DFT results

At the HSE12s level, Ni2AuGa (P4/mmm) (+1.2% isotropic strain within the (001) plane) shows a lowest optical phonon at the zone centre (negative if imaginary) of 95.93 cm⁻¹.
According to PET-OMAD-S (machine-learned potential), ScZnAlO4 (R3m) has a lowest optical phonon at the zone centre (negative if imaginary) of 104.7 cm⁻¹, a mean lattice thermal conductivity at 300 K of 12.12 W/(m K), a lattice thermal conductivity across the c axis at 300 K of 15.68 W/(m K), a lattice thermal conductivity along the c axis at 300 K of 4.999 W/(m K) and a mean lattice thermal conductivity at 300 K with a single isotope of each element of 12.34 W/(m K).
According to DFT (PBEsol), VCo2Zn (P4/mmm) (sheared by +1.5% between the [110] and [001] axes) has a lowest optical phonon at the zone centre (negative if imaginary) of 177.9 cm⁻¹.
At the HSE06 hybrid DFT level, MgZnSi2Sb3P (P1) shows a lowest optical phonon at the zone centre (negative if imaginary) of 62.12 cm⁻¹.